Calculated properties

We ran r2SCAN ΔSCF on r2SCAN+rVV10 geometries on a surface Ru atom (bonded to 9 Ru, and to Si of the adsorbate; 0.1 Å below the adsorbate-free surface's top heavy atom) beside reacted Si2Cl6 (split into ClSi (on Ru), 3 × Cl (on Ru) and Cl2Si (on Ru)) on clean Ru(0001) (coverage 0.99 per nm²) (remark: its lab check passed, but had no case like this; other products may be lower) and found that its Ru 3d5/2 BE (vs. EF, one-point calibration to experiment) is 279.60 eV, its binding energy offset of the ruthenium 3d5/2 photoemission peak from the substrate's own peak is -0.40 eV, its Ru 3d5/2 XPS shift due to initial-state effects, measured from the substrate's own peak is -0.44 eV and its final-state relaxation term in BE(Ru 3d5/2) − BE(substrate Ru 3d5/2) is 0.04 eV.